First-principles data

At the PBE0@PBE level, the (11-20) As2CaCd2 surface (P-3m1) (thickness t = 6.7 Å) shows a calculated band gap E_g of 1.34 eV. At the MACE-MPA-0 (machine-learned potential) level, a neutral Mg vacancy (site 2 of 3) in MgSnO2 (Pm) (24-atom cell, from the pure elements) (remark: doubtful: it includes the strain energy of another functional's geometry) shows a defect formation energy of 4.13 eV.